Computed values

- the gas-phase ion-pair formation e⁻ + WOCl4(SMe2) → WCl4(SMe2)⁺ + O⁻ + e⁻: r2SCAN-D4//ωB97X-D3(BJ) (remark: not checked against measurements) thermochemical reaction threshold ΔE(0 K) 11.77 eV
- dissociative electron attachment to gas-phase YH$_2$(OH) yielding H⁻ and YH(OH): r2SCAN-D4//ωB97X-D3(BJ) (remark: not checked against measurements) thermochemical reaction threshold ΔE(0 K) 2.20 eV
- electron-induced heterolytic cleavage ReI$_3$ → ReI$_2$⁺ + I⁻ in the gas phase: ωB97M-V//ωB97X-D3(BJ) (remark: not checked against measurements) thermochemical reaction threshold ΔE(0 K) 7.59 eV
- Ca⁺ + O⁻ ion-pair channel in gas-phase electron–CaO collisions: CCSD(T)//ωB97X-D3(BJ) (remark: not checked against measurements) thermochemical reaction threshold ΔE(0 K) 8.66 eV
- gas-phase dissociative ionization e⁻ + YH(NHMe)2 → YH(NHMe)⁺ + NHMe + 2 e⁻: ωB97M-V//ωB97X-D3(BJ) (remark: not checked against measurements) thermochemical reaction threshold ΔE(0 K) 9.55 eV
- the gas-phase dissociative electron attachment e⁻ + CuF(NH2) → CuF⁻ + NH2: B2GP-PLYP-D3(BJ)//ωB97X-D3(BJ) (remark: not checked against measurements; the double hybrid and the other functionals disagree) thermochemical reaction threshold ΔE(0 K) 0.58 eV
- the gas-phase dissociative ionization e⁻ + CH2ClBr → CHClBr⁺ + H + 2 e⁻: ωB97M-V//ωB97X-D3(BJ) thermochemical reaction threshold ΔE(0 K) 12.21 eV
- electron-induced heterolytic cleavage RhH(OAc)$_2$ → Rh(OAc)$_2$⁺ + H⁻ in the gas phase: B2GP-PLYP-D3(BJ)//ωB97X-D3(BJ) (remark: not checked against measurements; a ground state's spin is unsure) thermochemical reaction threshold ΔE(0 K) 10.58 eV